Within transition-state theory on optB88-vdW//r2SCAN+rVV10, the reaction Ru(dmbd)(CO)3 → Ru(dmbd)(CO)2* + CO* (Ru(dmbd)(CO)3 = tricarbonyl(2,3-dimethylbutadiene)ruthenium) at a full inhibitor layer of butylphosphonic acid (bound by BuPO3H2 → PC4H10O3* + ½ H2; 5.7 per nm²) on Ru(0001) (clean surface) (1.57 nm² cell, gas at 10 Pa) (remark: not checked against measurements; a surface atom is drawn up, over an unknown barrier; from a constrained structure, not a true saddle; includes a rearrangement of the surface; other bonds change too; the final products' energy is unknown; the reference layer relaxed to a lower form; the top may be a constrained point on the way into the layer; with estimated vibrations) is found to have a log10 of the net rate per site in s⁻¹, ignoring competing reactions (150 °C) of -62.2, a log10 of the net rate per site in s⁻¹, ignoring competing reactions (250 °C) of -50.9 and a log10 of the net rate per site in s⁻¹, ignoring competing reactions (350 °C) of -43.1.
The reaction [C6H5N]H* + HfCl4 → [C6H5N]HfCl3* + HCl at a full inhibitor layer of aniline (bound by aniline + OH* → C6H6N* + H2O; 3.9 per nm²) on a-Ta$_2$O$_5$ (4.7 OH/nm²) (1.27 nm² cell, gas at 10 Pa) was studied in transition-state theory on optB88-vdW//r2SCAN+rVV10 (remark: not checked against measurements; one patch of a glass that a learned potential made; the slab has a lower form; with estimated vibrations), where its log10 of the net rate per site in s⁻¹, ignoring competing reactions (150 °C) equals -15.2, its log10 of the net rate per site in s⁻¹, ignoring competing reactions (250 °C) equals -12.4 and its log10 of the net rate per site in s⁻¹, ignoring competing reactions (350 °C) equals -10.4.
The reaction O-H* + MoO2Cl2 → O-MoO2Cl* + HCl at a full inhibitor layer of bis(dimethylamino)dimethylsilane (bound by SiMe2(NMe2)2 + H* → SiC4H12N* + C2H7N; 1.8 per nm²), less one molecule per cell, on a-Al$_2$O$_3$ (7.2 OH/nm²) (1.11 nm² cell, gas at 10 Pa) was studied in transition-state theory on HSE06-D3(BJ)//r2SCAN+rVV10 (remark: not checked against measurements; one patch of a glass that a learned potential made; the slab has a lower form; with estimated vibrations), where its log10 of the net rate per site in s⁻¹, ignoring competing reactions (250 °C) equals 4.2, its log10 of the net rate per site in s⁻¹, ignoring competing reactions (400 °C) equals 4.1 and its log10 of the net rate per site in s⁻¹, ignoring competing reactions (550 °C) equals 4.0.
The reaction HfCl4 → HfCl3* + Cl* (opening one of the surface's Si-O bonds) on α-cristobalite SiO$_2$(101) surface with 4.9 Si-H groups per nm² (1.63 nm² cell, gas at 10 Pa) was studied in transition-state theory on HSE06-D3(BJ)//r2SCAN+rVV10 (remark: r2SCAN+rVV10 missed its lab check on sticking probabilities; the product can fall back, so it assumes a further step that takes 1 s; with estimated vibrations), where its log10 of the net rate per site in s⁻¹, ignoring competing reactions (150 °C) equals -19.7, its log10 of the net rate per site in s⁻¹, ignoring competing reactions (250 °C) equals -18.5, its log10 of the net rate per site in s⁻¹, ignoring competing reactions (350 °C) equals -17.8 and its log10 of the net rate per site in s⁻¹, ignoring competing reactions (450 °C) equals -17.2.
Within transition-state theory on rev-vdW-DF2//r2SCAN+rVV10, the reaction MoO2Cl2 → MoO2Cl* + Cl* at a full inhibitor layer of butanal (bound by butanal → C4H7O* + H*; 3.8 per nm²), less one molecule per cell, on pristine C54-TiSi$_2$(001) (1.57 nm² cell, gas at 10 Pa) (remark: not checked against measurements; an unconfirmed saddle; other bonds change too; the inhibitors move aside, over an unknown barrier; the product can fall back, so it assumes a further step that takes 1 s; the slab has a lower form; with estimated vibrations) is found to have a log10 of the net rate per site in s⁻¹, ignoring competing reactions (250 °C) of 4.2, a log10 of the net rate per site in s⁻¹, ignoring competing reactions (400 °C) of 3.9 and a log10 of the net rate per site in s⁻¹, ignoring competing reactions (550 °C) of 3.4.
Within transition-state theory on rev-vdW-DF2//r2SCAN+rVV10, the reaction [C5H7O2]* + Ru(EtCp)(NC4H4) → EtCp* + [C5H7O2]Ru(NC4H4) (Ru(EtCp)(NC4H4) = (ethylcyclopentadienyl)(pyrrolyl)ruthenium) at a full inhibitor layer of acetylacetone (enol) (bound by Hacac + NH2* → C5H7O2* + NH3; 3.4 per nm²) on amorphous Si$_3$N$_4$ surface with 4.3 NH$_2$ nm⁻² and 4.3 NH nm⁻² (1.16 nm² cell, gas at 10 Pa) (remark: not checked against measurements; from a constrained structure, not a true saddle; its edge-sharing tetrahedra may be unusually reactive; one patch of a glass that a learned potential made; the final products' energy is unknown; the slab has a lower form; with estimated vibrations) is found to have a log10 of the net rate per site in s⁻¹, ignoring competing reactions (150 °C) of -81.4, a log10 of the net rate per site in s⁻¹, ignoring competing reactions (250 °C) of -66.2 and a log10 of the net rate per site in s⁻¹, ignoring competing reactions (350 °C) of -55.8.
Within transition-state theory on r2SCAN+rVV10, the reaction [C2H3O2]* + MoCl5 → Cl* + [C2H3O2]MoCl4* at a full inhibitor layer of acetic acid (bound by AcOH → C2H3O2* + ½ H2; 7.4 per nm²) on W(110) (clean surface) (1.48 nm² cell, gas at 10 Pa) (remark: not checked against measurements; each molecule is taken to wait as the bound ion; the adsorbed precursor is ionized, so this holds only at about one per cell; the product can fall back, so it assumes a further step that takes 1 s; with estimated vibrations) is found to have a log10 of the net rate per site in s⁻¹, ignoring competing reactions (250 °C) of -16.3, a log10 of the net rate per site in s⁻¹, ignoring competing reactions (400 °C) of -10.5 and a log10 of the net rate per site in s⁻¹, ignoring competing reactions (550 °C) of -10.0.
The reaction C6H15OSi* + H* → C6H16OSi at a full inhibitor layer of butyl(dimethylamino)dimethylsilane (bound by SiMe2(nBu)(NMe2) + H* → SiC6H15* + C2H7N; 2.5 per nm²) on a-HfO$_2$ (6.7 OH/nm²) (1.19 nm² cell) was studied in transition-state theory on HSE06-D3(BJ)//r2SCAN+rVV10 (remark: r2SCAN+rVV10 missed its lab check on layers' densities and losses; crowded by its periodic images; one patch of a glass that a learned potential made; other bonds change too; the loss may only thin the layer), where its log10 of the net rate per site in s⁻¹, ignoring competing reactions (150 °C) equals -0.5, its log10 of the net rate per site in s⁻¹, ignoring competing reactions (250 °C) equals 3.6, its log10 of the net rate per site in s⁻¹, ignoring competing reactions (350 °C) equals 6.3 and its log10 of the net rate per site in s⁻¹, ignoring competing reactions (450 °C) equals 8.3.
The reaction [C2H5O]* + MoO2Cl2 → Cl* + [C2H5O]MoO2Cl at a full inhibitor layer of ethanol (bound by EtOH + OH* → C2H5O* + H2O; 4.5 per nm²) on m-ZrO$_2$($\bar{1}$11) hydroxylated with 4.5 bridging OH nm⁻² (1.33 nm² cell, gas at 10 Pa) was studied in transition-state theory on optB88-vdW//r2SCAN+rVV10 (remark: not checked against measurements; no saddle was found; other bonds change too; the products lie above the transition state; with estimated vibrations), where its log10 of the net rate per site in s⁻¹, ignoring competing reactions (250 °C) equals 3.2, its log10 of the net rate per site in s⁻¹, ignoring competing reactions (400 °C) equals 4.0 and its log10 of the net rate per site in s⁻¹, ignoring competing reactions (550 °C) equals 4.0.
The reaction Mo(CO)6 → Mo(CO)6* (between the inhibitors) at a full inhibitor layer of (dimethylamino)trimethylsilane (bound by SiMe3(NMe2) → SiC5H14N* + ½ H2; 2.0 per nm²) on Mo(110) (clean surface) (1.54 nm² cell, gas at 10 Pa) was studied in transition-state theory on r2SCAN+rVV10 (remark: not checked against measurements; from a constrained structure, not a true saddle; its electronic state is in doubt; other bonds change too; the inhibitors move aside, over an unknown barrier; the top may be a constrained point on the way into the layer; with estimated vibrations), where its log10 of the net rate per site in s⁻¹, ignoring competing reactions (150 °C) equals -4.9, its log10 of the net rate per site in s⁻¹, ignoring competing reactions (250 °C) equals -4.3 and its log10 of the net rate per site in s⁻¹, ignoring competing reactions (350 °C) equals -3.9.
Within transition-state theory on ωB97M-V//r2SCAN+rVV10, the reaction OH* + aniline → NHPh* + H2O on 4H-SiC(0001), with one OH on each top Si atom (0.98 nm² cell, gas at 10 Pa) (remark: r2SCAN+rVV10 missed its lab check on sticking probabilities; a higher saddle may lie on the way; an unconfirmed saddle; on the hexagonally stacked one of this polytype's two terraces; with estimated vibrations) is found to have a log10 of the net rate per site in s⁻¹, ignoring competing reactions (150 °C) of -34.3, a log10 of the net rate per site in s⁻¹, ignoring competing reactions (250 °C) of -27.8, a log10 of the net rate per site in s⁻¹, ignoring competing reactions (350 °C) of -23.4 and a log10 of the net rate per site in s⁻¹, ignoring competing reactions (450 °C) of -20.1.
The reaction O-H* + HfCp(OMe)3 → O-Hf(C5H5)(OMe)2* + MeOH (HfCp(OMe)3 = (cyclopentadienyl)trimethoxohafnium) on amorphous MoO$_3$ slab with a surface OH density of 4.1 per nm², modeling the native oxide on molybdenum (1.46 nm² cell, gas at 10 Pa) was studied in transition-state theory on r2SCAN+rVV10 (remark: this method missed its lab check on sticking probabilities; an upper limit; from a constrained structure, not a true saddle; includes a rearrangement of the surface; one patch of a glass that a learned potential made; with estimated vibrations), where its log10 of the net rate per site in s⁻¹, ignoring competing reactions (150 °C) equals 3.1, its log10 of the net rate per site in s⁻¹, ignoring competing reactions (250 °C) equals 4.0, its log10 of the net rate per site in s⁻¹, ignoring competing reactions (350 °C) equals 3.6 and its log10 of the net rate per site in s⁻¹, ignoring competing reactions (450 °C) equals 2.5.
The reaction [C4H9S]* + Ru(EtCp)2 → EtCp* + [C4H9S]Ru(EtCp) (Ru(EtCp)2 = bis(ethylcyclopentadienyl)ruthenium) at a full inhibitor layer of butanethiol (bound by BuSH + OH* → C4H9S* + H2O; 5.7 per nm²) on wurtzite CoO(0001) with 5.7 bridging OH per nm² (a model of cobalt's native oxide) (1.40 nm² cell, gas at 10 Pa) was studied in transition-state theory on r2SCAN+rVV10 (remark: not checked against measurements; a structure isn't fully relaxed; from a constrained structure, not a true saddle; the final products' energy is unknown; with estimated vibrations), where its log10 of the net rate per site in s⁻¹, ignoring competing reactions (150 °C) equals -110.0, its log10 of the net rate per site in s⁻¹, ignoring competing reactions (250 °C) equals -89.3 and its log10 of the net rate per site in s⁻¹, ignoring competing reactions (350 °C) equals -75.1.
The reaction [C4H12NSi]* + Mo(NtBu)2(NMe2)2 → NMe2* + [C4H12NSi]Mo(NtBu)2(NMe2)* (Mo(NtBu)2(NMe2)2 = bis(tert-butylimido)bis(dimethylamido)molybdenum) at a full inhibitor layer of bis(dimethylamino)dimethylsilane (bound by SiMe2(NMe2)2 → SiC4H12N* + C2H6N*; 1.1 per nm²) on clean (100) surface of TiN (1.78 nm² cell, gas at 10 Pa) was studied in transition-state theory on r2SCAN+rVV10 (remark: not checked against measurements; its electronic state is in doubt; other bonds change too; the product can fall back, so it assumes a further step that takes 1 s; with estimated vibrations), where its log10 of the net rate per site in s⁻¹, ignoring competing reactions (150 °C) equals -30.9, its log10 of the net rate per site in s⁻¹, ignoring competing reactions (250 °C) equals -28.6 and its log10 of the net rate per site in s⁻¹, ignoring competing reactions (350 °C) equals -27.0.
Within transition-state theory on r2SCAN+rVV10, the reaction O-H* + Ti(NMe2)4 → O-Ti(NMe2)3* + HNMe2 (Ti(NMe2)4 = tetrakis(dimethylamido)titanium) at a full inhibitor layer of aniline (bound by aniline + OH* → C6H6N* + H2O; 2.7 per nm²) on a-TiO$_2$ (4.1 OH/nm²) (1.46 nm² cell, gas at 10 Pa) (remark: not checked against measurements; a surface atom is drawn up, over an unknown barrier; one patch of a glass that a learned potential made; the top may be a constrained point on the way into the layer; with estimated vibrations) is found to have a log10 of the net rate per site in s⁻¹, ignoring competing reactions (150 °C) of 1.3, a log10 of the net rate per site in s⁻¹, ignoring competing reactions (250 °C) of -0.2 and a log10 of the net rate per site in s⁻¹, ignoring competing reactions (350 °C) of -1.3.
Within transition-state theory on rev-vdW-DF2//r2SCAN+rVV10, the reaction pyridine → C5H4N* + H* (by C-H scission) on Cu(111) (clean surface) (0.88 nm² cell, gas at 10 Pa) (remark: this method missed its lab check on sticking probabilities; assumes that the H is carried off) is found to have a log10 of the net rate per site in s⁻¹, ignoring competing reactions (150 °C) of -3.3, a log10 of the net rate per site in s⁻¹, ignoring competing reactions (250 °C) of -2.6, a log10 of the net rate per site in s⁻¹, ignoring competing reactions (350 °C) of -2.1 and a log10 of the net rate per site in s⁻¹, ignoring competing reactions (450 °C) of -1.7.
The reaction MoO2Cl2 → MoO2Cl* + Cl* at a full inhibitor layer of ethanol (bound by EtOH → C2H5O* + ½ H2; 5.4 per nm²), less one molecule per cell, on Co(0001) (clean surface) (1.47 nm² cell, gas at 10 Pa) was studied in transition-state theory on optB88-vdW//r2SCAN+rVV10 (remark: not checked against measurements; a higher saddle may lie on the way; the product can fall back, so it assumes a further step that takes 1 s; the reference layer relaxed to a lower form; with estimated vibrations), where its log10 of the net rate per site in s⁻¹, ignoring competing reactions (250 °C) equals -0.5, its log10 of the net rate per site in s⁻¹, ignoring competing reactions (400 °C) equals -0.4 and its log10 of the net rate per site in s⁻¹, ignoring competing reactions (550 °C) equals -1.7.
Within transition-state theory on r2SCAN+rVV10, the reaction Si-H* + HfCp2Cl2 → Si-Cl* + HfH(C5H5)2Cl (HfCp2Cl2 = dichlorobis(cyclopentadienyl)hafnium) on dimerized Si(100)-(2×1) surface saturated with one H atom per dimer atom (1.18 nm² cell, gas at 10 Pa) (remark: this method missed its lab check on sticking probabilities) is found to have a log10 of the net rate per site in s⁻¹, ignoring competing reactions (150 °C) of -11.8, a log10 of the net rate per site in s⁻¹, ignoring competing reactions (250 °C) of -9.8, a log10 of the net rate per site in s⁻¹, ignoring competing reactions (350 °C) of -8.5 and a log10 of the net rate per site in s⁻¹, ignoring competing reactions (450 °C) of -7.5.
Within transition-state theory on optB88-vdW//r2SCAN+rVV10, the reaction O-H* + HfCl4 → O-HfCl3* + HCl on amorphous InGaZnO4 with 6.9 OH per nm² (1.16 nm² cell, gas at 10 Pa) (remark: r2SCAN+rVV10 missed its lab check on sticking probabilities; includes a rearrangement of the surface; one patch of a glass that a learned potential made; the adsorbed molecule has a nearly broken bond; the slab has a lower form) is found to have a log10 of the net rate per site in s⁻¹, ignoring competing reactions (150 °C) of -3.2, a log10 of the net rate per site in s⁻¹, ignoring competing reactions (250 °C) of 0.0, a log10 of the net rate per site in s⁻¹, ignoring competing reactions (350 °C) of 2.1 and a log10 of the net rate per site in s⁻¹, ignoring competing reactions (450 °C) of 3.5.
The reaction Ge-H* + BuSH → Ge-SBu* + H2 (BuSH = butanethiol) on Si0.5Ge0.5(100), with OH on each dimer's Si and H on its Ge, on alternate sides of the row (1.22 nm² cell, gas at 10 Pa) was studied in transition-state theory on ωB97M-V//r2SCAN+rVV10 (remark: r2SCAN+rVV10 missed its lab check on sticking probabilities; one random arrangement of the alloy; with estimated vibrations), where its log10 of the net rate per site in s⁻¹, ignoring competing reactions (150 °C) equals -16.2, its log10 of the net rate per site in s⁻¹, ignoring competing reactions (250 °C) equals -13.3, its log10 of the net rate per site in s⁻¹, ignoring competing reactions (350 °C) equals -11.3 and its log10 of the net rate per site in s⁻¹, ignoring competing reactions (450 °C) equals -9.9.